First-principles data

crystal & symmetry & case & functional & result \\
\hline
Ba2CaMoO6 & Fm-3m & (110) surface, 6.0 Å film & vdW-DF & computed band gap 2.46 eV \\
NiAl & - & film with its surfaces parallel to the (110) planes, approx. thickness 14 Å, Pt instead of the outermost Al & DFT-PBEsol & work function 5.29 eV \\